At the GGA-PBEsol level, rhombohedral B₂Ta (R-3m) shows a magnetic moment of 0.00 μB per atom.
At the r²SCAN level, orthorhombic GeMoZr (Pnma) (spin-unpolarized) shows an average volume per atom of 17.5 A^3/atom.
As measured, AgNO3 (orthorhombic, Pbca) has a density of 4.35 g/cm³. At the HSE06+D3 level, orthorhombic AgNO₃ (P2₁2₁2₁) shows a calculated minimum direct band gap of 4.13 eV, a ρ of 4.21 g/cm³ and a decomposition energy (negative if stable) of 16 meV atom⁻¹.
Experiment gives AlN (P63mc) a band gap of 6.0 eV (direct). According to HSE, orthorhombic AlN (Pbam) has a calculated electronic band gap of 5.46 eV.
At the HSE level, monoclinic AgIn₂NaSe₄ (P2/m) shows a calculated minimum direct band gap of 0.69 eV.
At the DD-r2SCANH level, rhombohedral CaMgS₂ (R-3m) shows a calculated electronic band gap of 4.52 eV.
At the r2SCAN+rVV10 level, rhombohedral GaIn₃S₄ (R3m) shows an incompressibility of 32 GPa.
According to HSE, monoclinic AlLaN₂ (P2₁/c) has a heat of formation of -1.39 eV/atom.
At the r²SCAN level, Hg2Zn (I4/mmm) shows an incompressibility of 45 GPa.
At the r²SCAN level, orthorhombic BaGeHgTe₄(120) surface (Ama2) (remark: perhaps lowered by a distortion) shows a surface formation energy of 0.33 J/m^2.
According to r²SCAN, Sc2MoB5 (Cmcm) has an average volume per atom of 10.0 A^3/atom.
At the r²SCAN level, W7N (I4/m) shows an incompressibility of 301 GPa.
At the r²SCAN level, triclinic AlNbO₃ (P-1) shows a calculated electronic band gap of 0.59 eV.
According to r²SCAN, orthorhombic B₆RuW (Imm2) has an average volume per atom of 8.5 A^3/atom.
At the isotropic Eliashberg theory in r2SCAN level, trigonal S₆TaTi₂ (P-31m) shows an isotropic Eliashberg Tc (r2SCAN) of 0.7 K.
According to r2SCAN+rVV10, monoclinic Po₃Zr (P2₁/m) has a calculated electronic band gap of 0.00 eV.
At the r²SCAN level, cubic BaBiF₆Li₂ (Fm-3m) shows a heat of formation of -3.01 eV/atom.
At the PBEsol against the same mixture relaxed again level, hexagonal Lu₂N₄Ta₃ (P6₃/mmc) (compare: mixture) shows a formation energy with respect to competing phases (PBEsol) of 29 meV atom⁻¹.
According to Boltzmann equation in PET-MAD, on a structure that the potential relaxed and DFT didn't, orthorhombic As₂Ca₂Hg (Cmc2₁) (temperature: 300) has a relative weight of the Wigner coherence term in κ_lat at 300 K (BTE with an ML interatomic potential) of 18.80 %, a Γ_4ph/Γ_total of heat-carrying modes (300 K, BTE, ML potential) of 10.6 %, a phonon mean free path at 50% cumulative lattice thermal conductivity at 300 K (BTE, machine-learning potential) of 16.6 nm, a BTE-calculated a-axis lattice thermal conductivity κL at T = 300 K using a machine learning potential (MLP) of 1.21 W/m-K, a lattice thermal conductivity along the b axis at 300 K from the Boltzmann transport equation with a machine-learning potential of 0.72 W/m-K and a lattice thermal conductivity κL in the c direction at 300 K from the phonon BTE with a machine learning interatomic potential of 0.92 W/m-K.
At the r2SCAN+rVV10 level, tetragonal HfNbTe₂Zr (I4mm) shows an average volume per atom of 24.3 A^3/atom.
According to r²SCAN, tetragonal Cu₉Ge₄Sr (I4/mcm) has an incompressibility of 119 GPa.
At the r2SCAN+U level, monoclinic AlK₆O₆V (Cm) shows a heat of formation of -2.06 eV/atom.
According to r2SCANh, CoAuO2 (P63/mmc) has a calculated minimum direct band gap of 2.18 eV, a ρ of 10.99 g/cm³ and a decomposition energy (negative if stable) of -54 meV atom⁻¹.
At the r²SCAN level, orthorhombic Ta₉W (Cmmm) shows an incompressibility of 210 GPa.
At the r²SCAN level, trigonal Ge₃ScTe₆ (P312) shows an incompressibility of 20 GPa.
According to r²SCAN, the (041) surface of ScTaB4 (Pbam) has a surface formation energy of 2.29 J/m^2.
At the HSE level, Rh2TeO6 (P42/mnm) shows a calculated electronic band gap of 1.48 eV.
At the r2SCAN0, of the electrons alone, at long wavelengths level, Y2W3O12 (P-1) shows a refractive index n of 1.716 and a linear birefringence of 0.047.
At the r²SCAN level, the (102) surface of BaCdO2 (Pnma) shows a surface formation energy of 0.83 J/m^2.
At the r2SCAN+rVV10 level, Tl5VO5 (P1) (no spin) shows a heat of formation of -1.39 eV/atom.
According to r2SCAN+rVV10, tetragonal S₂Se₂SnSr₃ (P4mm) has a heat of formation of -1.94 eV/atom.
At the r²SCAN level, tetragonal CuGaGe₂P₄(111) surface (I-42m) (remark: may be polar) shows a surface formation energy of 1.03 J/m^2.